First-principles data

H interstitial defect in amorphous InGaZnO₄, cooling rate = 3 K/ps, realization no. 3 of the 168-atom cell / DD-PBE0 + transition-state theory with r²SCAN prefactors (remark: a learned potential made the glass; the activation energy is too high, to judge by measurements) / activation energy of the defect's diffusivity (charge +1, 100 to 400 °C): 1.08 eV / log10 of the diffusivity's Arrhenius prefactor in cm²/s (charge +1, 100 to 400 °C): -2.0